r2SCAN + spin-orbit coupling gives mobile electrons in In2Se4Te (I4/m) a Seebeck coefficient at 300 K (doping 1e+18 per cm³) of -429 μV/K, a Seebeck coefficient at 300 K (doping 1e+19 per cm³) of -237 μV/K, a Seebeck coefficient at 300 K (doping 1e+20 per cm³) of -85 μV/K and a Seebeck coefficient at 300 K (doping 1e+21 per cm³) of -45 μV/K.

HSE06 + spin-orbit coupling gives mobile electrons in Ba3In2O5Se (P4/mmm) a Seebeck coefficient at 300 K (doping 1e+18 per cm³) of -307 μV/K, a Seebeck coefficient at 300 K (doping 1e+19 per cm³) of -131 μV/K and a Seebeck coefficient at 300 K (doping 1e+20 per cm³) of -35 μV/K.

HSE06 + spin-orbit coupling gives mobile electrons in BaCaGe (Pnma) a Seebeck coefficient at 300 K (doping 1e+18 per cm³) of -370 μV/K, a Seebeck coefficient at 300 K (doping 1e+19 per cm³) of -182 μV/K, a Seebeck coefficient at 300 K (doping 1e+20 per cm³) of -58 μV/K and a Seebeck coefficient at 300 K (doping 1e+21 per cm³) of -26 μV/K.

HSE06 + spin-orbit coupling gives hole carriers in H4K2Pd (I4/mmm) (remark: The holes are so heavy that they may hop rather than move in bands, which the calculation assumes) a Seebeck coefficient at 300 K (doping 1e+18 per cm³) of 778 μV/K, a Seebeck coefficient at 300 K (doping 1e+19 per cm³) of 580 μV/K, a Seebeck coefficient at 300 K (doping 1e+20 per cm³) of 382 μV/K and a Seebeck coefficient at 300 K (doping 1e+21 per cm³) of 189 μV/K.

r2SCAN + spin-orbit coupling gives mobile electrons in monoclinic zirconium molybdate (C2/c) a Seebeck coefficient at 300 K (doping 1e+18 per cm³) of -585 μV/K, a Seebeck coefficient at 300 K (doping 1e+19 per cm³) of -388 μV/K, a Seebeck coefficient at 300 K (doping 1e+20 per cm³) of -204 μV/K and a Seebeck coefficient at 300 K (doping 1e+21 per cm³) of -75 μV/K.

r2SCAN + spin-orbit coupling gives hole carriers in half-Heusler BiHoPd (remark: The undoped crystal's own electrons and holes change the coefficient by 10 μV/K or more up to 10¹⁹ per cm³ at 300 K, up to 10²⁰ at 600 K and up to 10²⁰ at 900 K, and the second set's often at heavier doping and lower temperature too. Those values, of which some even have their sign reversed, hang on the gap, and on giving electrons and holes the same relaxation time. In the DFT code and without spin-orbit coupling, HSE06 gives these bands a gap of 0.15 eV) a Seebeck coefficient at 300 K (doping 1e+18 per cm³) of -18 μV/K, a Seebeck coefficient at 300 K (doping 1e+19 per cm³) of 103 μV/K and a Seebeck coefficient at 300 K (doping 1e+20 per cm³) of 64 μV/K.

HSE06 + spin-orbit coupling predicts that hole carriers in cubic hafnium oxide has a Seebeck coefficient at 300 K (doping 1e+18 per cm³) of 622 μV/K, a Seebeck coefficient at 300 K (doping 1e+19 per cm³) of 425 μV/K, a Seebeck coefficient at 300 K (doping 1e+20 per cm³) of 232 μV/K and a Seebeck coefficient at 300 K (doping 1e+21 per cm³) of 81 μV/K.

r2SCAN + spin-orbit coupling gives mobile electrons in B5Ba2LiO10 (P21/m) a Seebeck coefficient at 300 K (doping 1e+18 per cm³) of -466 μV/K, a Seebeck coefficient at 300 K (doping 1e+19 per cm³) of -272 μV/K, a Seebeck coefficient at 300 K (doping 1e+20 per cm³) of -106 μV/K and a Seebeck coefficient at 300 K (doping 1e+21 per cm³) of -45 μV/K.

HSE06 + spin-orbit coupling gives hole carriers in yttrium oxycyanamide (P-3m1) a Seebeck coefficient at 300 K (doping 1e+18 per cm³) of 732 μV/K, a Seebeck coefficient at 300 K (doping 1e+19 per cm³) of 534 μV/K, a Seebeck coefficient at 300 K (doping 1e+20 per cm³) of 335 μV/K and a Seebeck coefficient at 300 K (doping 1e+21 per cm³) of 141 μV/K.

r2SCAN + spin-orbit coupling predicts that mobile electrons in arsenopyrite-type RuSbTe (P21/c) (remark: The undoped crystal's own electrons and holes change the coefficient by 10 μV/K or more up to 10¹⁸ per cm³ at 600 K and up to 10¹⁹ at 900 K, and the second set's often at heavier doping and lower temperature too. Those values, of which some even have their sign reversed, hang on the gap, and on giving electrons and holes the same relaxation time. r2SCAN usually makes a gap too narrow. HSE06 gives these bands a gap of 1.05 eV) has a Seebeck coefficient at 300 K (doping 1e+18 per cm³) of -625 μV/K, a Seebeck coefficient at 300 K (doping 1e+19 per cm³) of -428 μV/K, a Seebeck coefficient at 300 K (doping 1e+20 per cm³) of -242 μV/K and a Seebeck coefficient at 300 K (doping 1e+21 per cm³) of -112 μV/K.

r2SCAN + spin-orbit coupling predicts that mobile electrons in pyrite-type silicon diarsenide (Pa-3) (remark: The undoped crystal's own electrons and holes change the coefficient by 10 μV/K or more up to 10²¹ per cm³ at 300 K, up to 10²¹ at 600 K and up to 10²¹ at 900 K, and the second set's often at heavier doping and lower temperature too. Those values, of which some even have their sign reversed, hang on the overlap, and on giving electrons and holes the same relaxation time. r2SCAN can close a real gap. HSE06 gives these bands no gap) has a Seebeck coefficient at 300 K (doping 1e+18 per cm³) of 6 μV/K, a Seebeck coefficient at 300 K (doping 1e+19 per cm³) of 6 μV/K, a Seebeck coefficient at 300 K (doping 1e+20 per cm³) of 6 μV/K and a Seebeck coefficient at 300 K (doping 1e+21 per cm³) of 7 μV/K.

HSE06 + spin-orbit coupling predicts that mobile electrons in AgInSeTe (I212121) has a Seebeck coefficient at 300 K (doping 1e+18 per cm³) of -194 μV/K and a Seebeck coefficient at 300 K (doping 1e+19 per cm³) of -64 μV/K.